Calculated properties

At the MACE-MPA-0 (machine-learned potential) level, Ga$_4$C (R-3m) shows a volume of 16.2 Å³ per atom.
According to DFT-PBE, TaNbC$_2$ (R-3m) has a density of states within about 0.2 eV of the Fermi level of 0.349 states/eV per atom and a mean Fermi velocity of 7.308 10⁵ m/s.
According to DFT-PBE, InAlP$_2$ (P-4m2) (+1% uniaxial strain along [110]) has a lattice constant a of 4.057 Å, a lattice constant c of 5.707 Å, a density of 3.603 g/cm³, a mean distance to the nearest neighbour of 2.445 Å, a shortest distance from P to its first shell of neighbours of 2.408 Å and a longest distance from P to its first shell of neighbours of 2.556 Å.
According to DFT (r2SCAN), VTaO4 (Cmmm) (remark: doubtful: it includes the strain energy of another functional's geometry) has an energy of formation of -2.92 eV per atom.